Computed values

Crystal	Symmetry	Functional	Density [g/cm³]	Mean distance to the nearest neighbour [Å]	Lattice constant a [Å]	Mean distance from the O site to its first shell of neighbours [Å]
Na3SbO4	I-43m, #217	PBEsol	3.909	2.116	6.004	1.910